Calculated properties

Within r2SCAN+rVV10, Ca2MgAs2 (space group Cmc21) is found to have a theoretical VBM–CBM gap of 1.59 eV.
Ge3As2Te6 (space group R3m) was studied in r2SCAN+rVV10, where its theoretical VBM–CBM gap equals 0.00 eV.